Compound & Case & Theory & Remark & Result \\
\hline
an extra Ir atom in amorphous SiO2 of low density & charge 0, mean over cells & r2SCAN & the glass is a bond-switching model & Bader charge of Ir at the start of migration -0.15 e; net spin moment at the initial site of the migration path 1 Bohr magnetons; closest-atom distance from Ir at the starting site for migration 1.89 Å; initial-state strain energy of the glass matrix for migration 5.14 eV \\
bare Ir(111) & surface Ir atom (bonded to 9 Ir, and to O of the adsorbate; level with the adsorbate-free surface's top heavy atom; one of 2 alike) beside the adsorbed product of the step Cu(acac)2 → Cu(acac)* + acac*, coverage 0.98 per nm² & r²SCAN on r²SCAN+rVV10 geometries & the product may have lower forms & Ir Bader charge (ground state) 0.17 e; Bader charge of Ir with the core hole (hole charge included) 0.00 e \\
additional iridium atom in an amorphous SiBCN matrix containing 8% hydrogen & charge +1, mean over cells' lowest sites & r2SCAN & the glass is a bond-switching model; the guest binds to a flaw of the glass in some cells; an electronic state is unsure & net Bader charge of Ir -0.63 e; net magnetic moment (spin) 0.0 Bohr magnetons \\